Calculated properties

Formula	Space group	Theory	Result
TaNbMnB4	#44	DFT (r2SCAN)	computed band gap Eg 0.0 eV
C19H16N2	#2	r2SCAN+rVV10 shifted to the HSE06 gap	E_onset (direct absorption, α = 1/μm) 3.35 eV; computed E_onset − Eg 0.27 eV; E_onset (direct absorption, α = 10/μm) 3.80 eV; direct absorption coefficient at 589 nm 0.00 per μm; ideal solar conversion efficiency of a 0.5 micron thick PV cell without phonon-assisted absorption 1.8 %
Ru2IrO6	#150	DFT (r2SCAN)	shear modulus of elasticity 87.4 GPa; tensile modulus 235 GPa; Poisson's ratio 0.34; density ρ 8.69 g/cm³; bulk modulus 241 GPa; universal anisotropy index A^U 1.6
AgAu7Ga2Sn2	#139	DFT (r2SCAN)	4d-projected electron count per Ag site in the occupied bands 9.9; occupied Ag 4d band center relative to the Fermi level -4.52 eV; 5d-projected electron count per Au site in the occupied bands 9.6; occupied Au 5d band center relative to the Fermi level -4.82 eV; 4s-projected electron count per Ga site in the occupied bands 1.5; occupied Ga 4s band center relative to the Fermi level -6.03 eV
Ba2GdZrO6	C2/m	DFT (r2SCAN)	magnetization M 0.6 μ_B/atom
ZnInBr3	#1	r2SCAN+rVV10 shifted to the HSE06 gap	E_onset (direct absorption, α = 1/μm) 3.76 eV; computed E_onset − Eg 0.06 eV; E_onset (direct absorption, α = 10/μm) 4.12 eV; direct absorption coefficient at 589 nm 0.00 per μm; ideal solar conversion efficiency of a 0.5 micron thick PV cell without phonon-assisted absorption 0.4 %
Y3Mg3Rh2Pt	#189	DFT (r2SCAN)	single-crystal elastic constant C11 121 GPa; single-crystal elastic constant C12 62.2 GPa; single-crystal elastic constant C13 75.8 GPa; single-crystal elastic constant C33 113 GPa; single-crystal elastic constant C44 41.3 GPa
La4Co3CrO12	P-1	r2SCAN+U	electron effective mass m* 1.10 m_0